Relaxed structures from a DFT study of Co substituting for Si at the Σ5 (310)[001] symmetric tilt grain boundary in fluorite NiSi2

They can include metastable forms and reference structures, such as a clean host or a free molecule. Learned potentials proposed many of the starting structures, and made any amorphous part.

A slab (1 Co, 56 Ni and 111 Si atoms, net moment 1.9 μB), relaxed in r2SCAN with the first 26 atoms held:
168
Lattice="5.3861 8.5162 0 -5.3861 8.5162 0 0 0 37.64" pbc="T T F"
Ni -0.23 6.217 18.13
Ni -0.23 14.733 18.13
Si -4.056 10.479 18.212
Si 1.33 10.479 18.212
Si -1.439 10.577 18.234
Si 3.947 10.577 18.234
Si -1.525 4.531 19.101
Si -1.525 13.046 19.101
Si 1.354 4.805 19.171
Ni -2.628 8.946 19.198
Ni 2.758 8.946 19.198
Si 1.354 13.321 19.171
Ni -4.043 7.02 19.839
Si -1.496 6.996 19.829
Ni 1.343 7.019 19.839
Si 3.89 6.996 19.829
Si 0.082 2.97 19.974
Si 0.082 11.487 19.974
Ni -2.606 5.163 21.07
Ni 2.78 5.162 21.07
Si -3.947 8.991 21.174
Si 1.439 8.991 21.174
Si -1.452 9.127 21.224
Si 3.934 9.127 21.224
Ni 0.034 2.175 22.011
Ni 0.034 10.691 22.011
Si 2.6 12.645 6.602
Si 2.526 4.484 6.657
Si 1.431 2.452 7.298
Si 0.8 11.506 7.501
Si -0.929 3.151 7.588
Si 0.722 4.919 8.063
Si -0.954 13.245 8.061
Co 1.307 13.912 8.095
Ni -0.037 1.011 8.186
Ni -0.1 9.511 8.259
Si -4.063 7.753 8.794
Si -1.579 7.868 8.899
Si 1.382 7.914 8.912
Si 3.827 7.909 8.883
Ni -2.819 12.072 9.009
Ni 2.634 12.058 9.04
Ni -0.054 6.25 9.766
Si -4.137 10.393 9.829
Si -1.507 10.359 9.765
Si 1.254 10.412 9.791
Si 3.962 10.389 9.782
Ni -0.22 14.709 9.795
Si -1.452 4.543 10.583
Si 1.218 4.493 10.596
Si -1.492 12.985 10.615
Si 1.243 13.033 10.559
Ni -2.875 8.708 10.741
Ni 2.595 8.798 10.783
Si -1.455 7.041 11.403
Si 1.223 7.079 11.443
Ni -0.096 2.797 11.518
Si -4.233 7.034 11.453
Si 3.915 7.061 11.451
Ni -0.131 11.293 11.488
Ni -2.831 5.385 12.338
Ni 2.557 5.375 12.336
Si -1.486 9.609 12.316
Si -4.178 9.597 12.369
Si 1.215 9.632 12.367
Si 3.93 9.652 12.374
Si -1.485 3.678 13.128
Si -1.48 12.178 13.138
Si 1.223 12.186 13.133
Si 1.236 3.669 13.161
Ni -0.146 7.918 13.164
Ni -0.161 16.435 13.206
Si -1.507 6.25 14.017
Si 1.209 6.247 14.008
Si 3.878 6.244 14.025
Ni -2.805 10.494 14.036
Si 1.22 14.769 14.017
Ni 2.57 10.515 14.057
Ni -0.138 4.535 14.805
Ni -0.135 13.052 14.8
Si -4.177 8.798 14.874
Si -1.466 8.795 14.876
Si 1.205 8.806 14.859
Si 3.904 8.804 14.89
Si -1.456 2.86 15.704
Si 1.211 2.859 15.692
Ni -2.856 7.138 15.737
Ni 2.515 7.135 15.727
Si -1.452 11.368 15.698
Si 1.208 11.384 15.703
Ni -0.096 1.154 16.548
Si -1.501 5.408 16.485
Si 1.18 5.405 16.52
Ni -0.093 9.667 16.546
Si -1.504 13.925 16.483
Si 1.184 13.924 16.518
Ni -2.831 12.252 17.329
Ni 2.554 12.258 17.338
Si -1.471 7.997 17.393
Si 3.911 7.995 17.389
Si -4.135 7.941 17.602
Si 1.247 7.94 17.601
Si -4.003 6.657 22.082
Si 1.384 6.657 22.083
Si -1.302 6.674 22.176
Si 4.084 6.674 22.176
Si -1.336 3.991 22.71
Si 1.429 3.996 22.711
Si -1.335 12.507 22.71
Si 1.43 12.513 22.71
Ni -2.645 8.307 23.074
Ni 2.742 8.306 23.074
Ni 0.05 5.702 23.704
Si -4.003 10.021 23.746
Si 1.383 10.02 23.746
Ni 0.05 14.219 23.704
Si -1.295 10.024 23.769
Si 4.091 10.024 23.768
Si -4.013 7.399 24.641
Si 1.373 7.399 24.64
Ni -2.651 11.719 24.561
Ni 2.735 11.719 24.561
Si -1.278 7.412 24.668
Si 4.109 7.413 24.668
Ni 0.055 0.622 25.443
Si 1.382 4.849 25.398
Si -1.289 4.851 25.392
Ni 0.054 9.138 25.443
Si -1.289 13.367 25.393
Si 1.382 13.365 25.398
Si -1.313 2.313 26.28
Si 1.408 2.314 26.28
Ni -2.649 6.515 26.29
Ni 2.737 6.515 26.29
Si -1.313 10.829 26.28
Si 1.408 10.83 26.28
Ni 0.044 3.988 27.087
Si -3.962 8.264 27.103
Si -1.328 8.264 27.104
Si 1.424 8.264 27.103
Si 4.058 8.264 27.104
Ni 0.044 12.504 27.087
Ni -2.642 9.94 27.924
Ni 2.744 9.94 27.924
Si -1.293 5.668 27.983
Si 1.383 5.668 27.982
Si -1.293 14.184 27.983
Si 1.383 14.184 27.983
Ni 0.045 7.409 28.638
Ni 0.045 15.925 28.638
Si -1.333 3.154 28.884
Si 1.426 3.151 28.878
Si -1.333 11.67 28.885
Si 1.426 11.668 28.878
Ni -2.649 4.889 29.619
Ni 2.737 4.889 29.619
Si -3.996 9.031 29.715
Si -1.295 9.033 29.721
Si 1.39 9.031 29.714
Si 4.091 9.033 29.721
Ni 0.049 2.18 30.316
Ni 0.049 10.696 30.316
Si -1.156 6.486 30.468
Si 1.248 6.484 30.469
Si -1.156 15.002 30.468
Si 1.247 15 30.469
Ni -2.648 7.995 31.14
Ni 2.738 7.996 31.14

A slab (1 Co, 56 Ni and 111 Si atoms), relaxed in r2SCAN with the first 26 atoms held:
168
Lattice="5.3861 8.5162 0 -5.3861 8.5162 0 0 0 37.64" pbc="T T F"
Ni -0.23 6.217 18.13
Ni -0.23 14.733 18.13
Si -4.056 10.479 18.212
Si 1.33 10.479 18.212
Si -1.439 10.577 18.234
Si 3.947 10.577 18.234
Si -1.525 4.531 19.101
Si -1.525 13.046 19.101
Si 1.354 4.805 19.171
Ni -2.628 8.946 19.198
Ni 2.758 8.946 19.198
Si 1.354 13.321 19.171
Ni -4.043 7.02 19.839
Si -1.496 6.996 19.829
Ni 1.343 7.019 19.839
Si 3.89 6.996 19.829
Si 0.082 2.97 19.974
Si 0.082 11.487 19.974
Ni -2.606 5.163 21.07
Ni 2.78 5.162 21.07
Si -3.947 8.991 21.174
Si 1.439 8.991 21.174
Si -1.452 9.127 21.224
Si 3.934 9.127 21.224
Ni 0.034 2.175 22.011
Ni 0.034 10.691 22.011
Si 2.555 4.209 6.506
Si 2.556 12.723 6.507
Si 1.261 2.431 7.276
Si 1.259 10.947 7.277
Si -0.975 11.735 7.65
Si -0.973 3.221 7.651
Si 0.852 4.915 8.06
Si 0.85 13.428 8.059
Ni -0.114 0.995 8.221
Ni -0.114 9.51 8.221
Si -4.032 7.878 8.911
Si -1.598 7.87 8.908
Si 1.354 7.878 8.911
Si 3.789 7.871 8.908
Ni -2.832 12.038 9.003
Ni 2.554 12.037 9.003
Ni -0.074 6.219 9.739
Ni -0.074 14.735 9.738
Si -4.156 10.374 9.834
Si -1.477 10.365 9.805
Si 1.23 10.373 9.834
Si 3.91 10.366 9.805
Si -1.466 4.524 10.548
Si -1.466 13.041 10.548
Si 1.226 4.482 10.594
Si 1.226 12.998 10.594
Ni -2.823 8.768 10.792
Ni 2.564 8.768 10.792
Si -1.448 7.043 11.4
Si 3.938 7.043 11.4
Si -4.187 7.05 11.441
Si 1.199 7.051 11.441
Ni -0.121 2.787 11.505
Ni -0.121 11.302 11.505
Ni -2.819 5.379 12.316
Ni 2.567 5.379 12.316
Si -4.18 9.617 12.386
Si -1.466 9.633 12.374
Si 1.206 9.617 12.386
Si 3.92 9.633 12.374
Si -1.483 3.672 13.128
Si 1.235 3.669 13.149
Si -1.483 12.188 13.128
Si 1.235 12.185 13.149
Ni -0.15 7.903 13.173
Ni -0.15 16.42 13.174
Si -1.508 6.242 14.02
Si 1.222 6.241 14.003
Si 3.878 6.242 14.02
Si 1.222 14.757 14.003
Ni -2.815 10.506 14.058
Ni 2.571 10.507 14.057
Ni -0.132 4.533 14.799
Ni -0.132 13.049 14.799
Si -4.182 8.795 14.866
Si -1.473 8.792 14.881
Si 1.204 8.796 14.866
Si 3.913 8.793 14.881
Si -1.454 2.858 15.702
Si 1.209 2.863 15.707
Ni -2.866 7.132 15.728
Ni 2.52 7.132 15.728
Si -1.454 11.374 15.702
Si 1.209 11.379 15.707
Ni -0.098 1.147 16.545
Si -1.499 5.408 16.483
Si 1.181 5.404 16.519
Ni -0.097 9.664 16.544
Si -1.499 13.924 16.482
Si 1.181 13.92 16.519
Ni -2.83 12.258 17.335
Ni 2.556 12.258 17.336
Si -1.476 7.993 17.391
Si 3.91 7.993 17.391
Si -4.136 7.938 17.601
Si 1.25 7.938 17.601
Si -3.999 6.661 22.081
Si 1.376 6.654 22.087
Si -1.304 6.676 22.18
Si 4.079 6.674 22.176
Si -1.334 3.991 22.708
Si 1.43 4.001 22.72
Si -1.334 12.506 22.704
Si 1.427 12.513 22.708
Ni -2.643 8.315 23.073
Ni 2.734 8.311 23.066
Ni 0.039 5.704 23.72
Si -3.995 10.036 23.749
Ni 0.051 14.215 23.691
Si -1.292 10.03 23.779
Si 1.377 10.017 23.752
Si 4.088 10.029 23.763
Si -4.027 7.409 24.631
Si 1.369 7.411 24.639
Si 4.119 7.427 24.649
Ni -2.636 11.741 24.57
Ni 2.732 11.721 24.553
Si -1.288 7.42 24.677
Ni 0.053 0.63 25.428
Si -1.307 4.859 25.407
Si 1.389 4.866 25.418
Si -1.275 13.385 25.402
Si 1.381 13.371 25.386
Ni 0.05 9.136 25.459
Si -1.317 2.314 26.276
Si 1.412 2.315 26.281
Ni -2.692 6.54 26.293
Ni 2.758 6.563 26.272
Si -1.301 10.843 26.291
Si 1.408 10.837 26.279
Ni 0.034 3.973 27.058
Si -1.312 8.242 27.128
Si -4.007 8.277 27.126
Si 1.42 8.292 27.13
Si 4.051 8.322 27.102
Ni 0.08 12.515 27.095
Si -1.344 5.709 27.924
Ni -2.63 9.923 27.909
Si 1.458 5.723 27.957
Ni 2.727 10.001 27.953
Si -1.301 14.164 27.955
Si 1.383 14.209 28.032
Ni 0.049 7.367 28.643
Ni -0.027 15.917 28.651
Si 1.497 3.056 28.889
Si -1.291 11.63 28.88
Si -1.442 3.17 28.976
Si 1.438 11.783 28.956
Co 0.037 4.801 29.456
Ni 2.764 4.804 29.562
Si -3.956 8.99 29.746
Si -1.317 8.998 29.727
Ni -2.621 5.09 29.765
Si 1.452 8.929 29.793
Si 4.021 9.048 29.758
Ni 0.042 2.194 30.288
Ni 0.101 10.641 30.285
Si 3.959 6.611 30.422
Ni 1.604 6.706 30.371
Si 0.99 14.979 30.529
Si -0.679 6.495 30.724
Ni -2.571 7.582 30.926

A slab (1 Co, 56 Ni and 111 Si atoms), relaxed in r2SCAN with the first 26 atoms held:
168
Lattice="5.3861 8.5162 0 -5.3861 8.5162 0 0 0 37.64" pbc="T T F"
Ni -0.23 6.217 18.13
Ni -0.23 14.733 18.13
Si -4.056 10.479 18.212
Si 1.33 10.479 18.212
Si -1.439 10.577 18.234
Si 3.947 10.577 18.234
Si -1.525 4.531 19.101
Si -1.525 13.046 19.101
Si 1.354 4.805 19.171
Ni -2.628 8.946 19.198
Ni 2.758 8.946 19.198
Si 1.354 13.321 19.171
Ni -4.043 7.02 19.839
Si -1.496 6.996 19.829
Ni 1.343 7.019 19.839
Si 3.89 6.996 19.829
Si 0.082 2.97 19.974
Si 0.082 11.487 19.974
Ni -2.606 5.163 21.07
Ni 2.78 5.162 21.07
Si -3.947 8.991 21.174
Si 1.439 8.991 21.174
Si -1.452 9.127 21.224
Si 3.934 9.127 21.224
Ni 0.034 2.175 22.011
Ni 0.034 10.691 22.011
Si 2.609 12.598 6.417
Si 2.499 4.213 6.479
Si 1.266 2.402 7.277
Si 1.09 11.208 7.395
Si -1.222 11.391 7.505
Si -1.058 3.043 7.559
Si 0.752 4.805 8.032
Ni -0.096 0.934 8.223
Ni -0.155 9.459 8.236
Si -1.635 7.84 8.927
Si 1.371 7.892 8.929
Si -4.051 7.813 8.974
Si 3.792 7.861 8.969
Ni -2.862 12.028 9.003
Ni 2.571 12.036 9.037
Ni -0.081 6.21 9.708
Si -4.161 10.343 9.838
Si -1.491 10.367 9.82
Si 1.209 10.4 9.797
Si 3.917 10.37 9.788
Ni -0.136 14.759 9.861
Si -1.461 13.02 10.529
Si 1.203 13.022 10.54
Si -1.485 4.528 10.551
Si 1.218 4.486 10.586
Ni -2.817 8.762 10.805
Ni 2.549 8.8 10.798
Si -1.446 7.026 11.401
Si 1.199 7.05 11.417
Ni -0.117 2.779 11.496
Si -4.18 7.049 11.473
Si 3.897 7.063 11.455
Ni -0.138 11.287 11.502
Ni -2.816 5.383 12.337
Ni 2.548 5.374 12.317
Si -4.178 9.613 12.394
Si -1.459 9.622 12.384
Si 1.194 9.629 12.393
Si 3.913 9.641 12.376
Si -1.486 3.669 13.122
Si 1.231 3.659 13.147
Si -1.486 12.192 13.116
Si 1.225 12.193 13.116
Ni -0.141 7.887 13.17
Ni -0.157 16.43 13.193
Si -1.504 6.236 14.031
Si 1.216 6.231 14.01
Si 3.874 6.238 14.017
Si 1.223 14.761 14.016
Ni -2.808 10.505 14.059
Ni 2.566 10.513 14.061
Ni -0.133 4.518 14.801
Ni -0.135 13.05 14.791
Si -4.18 8.796 14.878
Si -1.467 8.788 14.878
Si 1.206 8.795 14.861
Si 3.906 8.8 14.889
Si -1.46 2.855 15.706
Si 1.213 2.858 15.706
Ni -2.86 7.136 15.737
Ni 2.522 7.13 15.726
Si -1.453 11.376 15.702
Si 1.207 11.385 15.701
Si -1.499 5.405 16.482
Si 1.181 5.402 16.518
Ni -0.095 9.665 16.542
Si -1.497 13.92 16.48
Si 1.18 13.92 16.517
Ni -0.098 1.15 16.551
Ni -2.829 12.257 17.338
Ni 2.553 12.258 17.339
Si -1.473 7.996 17.395
Si 3.911 7.992 17.392
Si -4.135 7.939 17.603
Si 1.25 7.938 17.599
Si -4.004 6.656 22.085
Si 1.388 6.658 22.08
Si -1.309 6.676 22.174
Si 4.085 6.672 22.178
Si -1.334 3.992 22.702
Si 1.429 3.997 22.704
Si -1.338 12.507 22.709
Si 1.432 12.513 22.707
Ni -2.65 8.313 23.072
Ni 2.748 8.313 23.071
Ni 0.05 5.701 23.69
Si 1.39 10.027 23.741
Ni 0.051 14.22 23.717
Si -4.012 10.017 23.758
Si -1.301 10.032 23.765
Si 4.101 10.021 23.78
Si -4.013 7.408 24.641
Si 1.361 7.409 24.62
Ni -2.662 11.725 24.56
Ni 2.746 11.725 24.559
Si -1.265 7.423 24.65
Si 4.109 7.422 24.667
Si -1.279 4.857 25.385
Si 1.371 4.856 25.392
Ni 0.055 9.142 25.43
Si -1.299 13.37 25.395
Si 1.393 13.368 25.401
Ni 0.054 0.614 25.481
Si -1.307 2.328 26.285
Si 1.402 2.328 26.287
Ni -2.62 6.536 26.265
Ni 2.71 6.538 26.263
Si -1.322 10.82 26.274
Si 1.418 10.822 26.272
Ni 0.044 4.012 27.107
Si -3.975 8.237 27.137
Si 4.071 8.238 27.138
Si -1.316 8.276 27.103
Si 1.414 8.277 27.103
Ni 0.045 12.48 27.067
Ni -2.661 9.927 27.923
Ni 2.762 9.931 27.924
Si -1.352 14.221 27.898
Si 1.443 14.221 27.9
Si -1.303 5.689 28.001
Si 1.395 5.687 27.997
Ni 0.048 7.425 28.66
Ni 0.045 15.863 28.703
Si -1.33 3.174 28.897
Si 1.425 3.17 28.892
Si -1.42 11.611 28.894
Si 1.512 11.612 28.891
Co 0.046 13.366 29.465
Ni -2.675 4.919 29.636
Ni 2.766 4.918 29.631
Si -3.997 9.02 29.724
Si 4.091 9.023 29.729
Si 1.38 9.074 29.745
Si -1.283 9.075 29.75
Ni 0.049 2.177 30.306
Ni 0.049 10.801 30.311
Si -1.168 6.517 30.481
Si 1.267 6.517 30.483
Si -1.167 15.004 30.64
Si 1.254 15.005 30.64
Ni -2.639 8.025 31.17
Ni 2.732 8.03 31.173

A slab (56 Ni and 112 Si atoms), relaxed in r2SCAN with the first 26 atoms held:
168
Lattice="5.3861 8.5162 0 -5.3861 8.5162 0 0 0 37.64" pbc="T T F"
Ni -0.23 6.217 18.13
Ni -0.23 14.733 18.13
Si -4.056 10.479 18.212
Si 1.33 10.479 18.212
Si -1.439 10.577 18.234
Si 3.947 10.577 18.234
Si -1.525 4.531 19.101
Si -1.525 13.046 19.101
Si 1.354 4.805 19.171
Ni -2.628 8.946 19.198
Ni 2.758 8.946 19.198
Si 1.354 13.321 19.171
Ni -4.043 7.02 19.839
Si -1.496 6.996 19.829
Ni 1.343 7.019 19.839
Si 3.89 6.996 19.829
Si 0.082 2.97 19.974
Si 0.082 11.487 19.974
Ni -2.606 5.163 21.07
Ni 2.78 5.162 21.07
Si -3.947 8.991 21.174
Si 1.439 8.991 21.174
Si -1.452 9.127 21.224
Si 3.934 9.127 21.224
Ni 0.034 2.175 22.011
Ni 0.034 10.691 22.011
Si 2.605 12.597 6.415
Si 2.499 4.215 6.479
Si 1.265 2.404 7.275
Si 1.088 11.206 7.394
Si -1.225 11.389 7.504
Si -1.061 3.045 7.559
Si 0.751 4.806 8.032
Ni -0.098 0.937 8.223
Ni -0.158 9.459 8.237
Si -1.638 7.841 8.928
Si 1.369 7.893 8.929
Si -4.054 7.815 8.974
Si 3.791 7.862 8.968
Ni -2.863 12.03 9.002
Ni 2.568 12.037 9.036
Ni -0.083 6.211 9.708
Si -4.163 10.345 9.838
Si -1.493 10.369 9.821
Si 1.207 10.401 9.798
Si 3.914 10.371 9.788
Ni -0.138 14.761 9.862
Si -1.463 13.022 10.529
Si 1.201 13.024 10.54
Si -1.487 4.529 10.55
Si 1.216 4.487 10.586
Ni -2.819 8.763 10.805
Ni 2.547 8.801 10.797
Si -1.448 7.027 11.402
Si 1.197 7.05 11.416
Ni -0.119 2.78 11.496
Si -4.181 7.05 11.474
Si 3.894 7.065 11.456
Ni -0.14 11.288 11.502
Ni -2.817 5.384 12.337
Ni 2.547 5.374 12.317
Si -4.18 9.614 12.394
Si -1.461 9.623 12.384
Si 1.192 9.63 12.393
Si 3.912 9.641 12.376
Si -1.488 3.669 13.122
Si 1.23 3.66 13.146
Si -1.488 12.193 13.116
Si 1.224 12.194 13.117
Ni -0.143 7.888 13.17
Ni -0.158 16.431 13.193
Si -1.505 6.237 14.031
Si 1.215 6.232 14.01
Si 3.873 6.239 14.017
Si 1.222 14.762 14.016
Ni -2.81 10.505 14.059
Ni 2.565 10.514 14.061
Ni -0.134 4.519 14.801
Ni -0.136 13.05 14.791
Si -4.181 8.797 14.878
Si -1.468 8.788 14.878
Si 1.205 8.795 14.861
Si 3.905 8.8 14.889
Si -1.46 2.855 15.706
Si 1.212 2.859 15.706
Ni -2.861 7.136 15.737
Ni 2.521 7.13 15.726
Si -1.453 11.376 15.702
Si 1.206 11.386 15.701
Si -1.5 5.405 16.482
Si 1.18 5.402 16.518
Ni -0.095 9.665 16.542
Si -1.498 13.92 16.481
Si 1.179 13.92 16.517
Ni -0.099 1.15 16.551
Ni -2.83 12.257 17.337
Ni 2.553 12.259 17.339
Si -1.473 7.996 17.396
Si 3.91 7.992 17.392
Si -4.135 7.939 17.603
Si 1.249 7.938 17.599
Si -4.003 6.657 22.084
Si 1.383 6.657 22.084
Si -1.305 6.677 22.176
Si 4.084 6.673 22.178
Si -1.336 3.994 22.705
Si 1.428 3.999 22.711
Si -1.335 12.509 22.708
Si 1.429 12.515 22.705
Ni -2.649 8.306 23.077
Ni 2.744 8.311 23.07
Ni 0.045 5.703 23.707
Si -4.004 10.022 23.75
Si 1.386 10.023 23.741
Ni 0.052 14.218 23.709
Si -1.3 10.027 23.761
Si 4.093 10.025 23.774
Si -4.014 7.401 24.649
Si 1.371 7.405 24.633
Ni -2.65 11.726 24.56
Ni 2.733 11.726 24.555
Si -1.283 7.411 24.672
Si 4.115 7.423 24.663
Si -1.291 4.855 25.399
Si 1.387 4.859 25.397
Ni 0.05 9.139 25.436
Si -1.29 13.376 25.396
Si 1.381 13.367 25.406
Ni 0.058 0.622 25.458
Si -1.308 2.327 26.27
Si 1.412 2.315 26.279
Ni -2.655 6.518 26.306
Ni 2.74 6.537 26.273
Si -1.313 10.823 26.26
Si 1.406 10.835 26.27
Ni 0.054 3.993 27.087
Si -3.979 8.254 27.135
Si -1.322 8.26 27.11
Si 1.436 8.286 27.094
Si 4.066 8.266 27.122
Ni 0.038 12.499 27.099
Ni -2.638 9.935 27.932
Ni 2.749 9.966 27.907
Si -1.269 5.683 27.982
Si 1.409 5.671 27.977
Si -1.317 14.196 27.967
Si 1.382 14.173 28.001
Ni 0.079 7.414 28.628
Ni 0.024 15.898 28.688
Si -1.34 11.638 28.819
Si -1.319 3.155 28.887
Si 1.425 3.151 28.859
Si 1.444 11.678 28.904
Ni -2.607 4.902 29.614
Ni 2.751 4.854 29.641
Si -3.995 9.025 29.726
Si -1.247 9.035 29.715
Si 1.379 9.082 29.711
Si 4.096 9.088 29.697
Ni 0.077 2.199 30.325
Ni 0.02 10.783 30.368
Si -1.114 6.493 30.468
Si 1.294 6.513 30.473
Si 1.276 14.997 30.481
Si -1.152 14.976 30.596
Ni -2.616 8.001 31.128
Ni 2.767 8.046 31.113
Si -1.073 12.542 31.165
